Simulation summary

- YbSeO4 (space group No. 63): DFT-r2SCAN position of the reflectivity dip 740 nm, reflectance R(λ_dip) 2 %
- RhCu2Sn4 (space group R-3m): DFT-r2SCAN position of the reflectivity dip 560 nm, reflectance R(λ_dip) 59 %
- Sc4HfAg3 (space group No. 123): DFT-r2SCAN position of the reflectivity dip 480 nm, reflectance R(λ_dip) 40 %
- La4MgCo (space group No. 216): DFT-r2SCAN position of the reflectivity dip 440 nm, reflectance R(λ_dip) 57 %
- Ti3Rh2Cu (space group Cmmm): DFT-r2SCAN position of the reflectivity dip 510 nm, reflectance R(λ_dip) 38 %
- Ti2Ta2Mo3 (space group C2/m): DFT-r2SCAN position of the reflectivity dip 410 nm, reflectance R(λ_dip) 53 %
- La6Ag5Zn (space group No. 71): DFT-r2SCAN position of the reflectivity dip 580 nm, reflectance R(λ_dip) 52 %
- La2ScIr4Si3 (space group P-4m2): DFT-r2SCAN position of the reflectivity dip 640 nm, reflectance R(λ_dip) 40 %